Au6Cu2Zn (space group Fmmm) by PET-OMat-S (machine-learned potential) -> volume 16.2 Å³/atom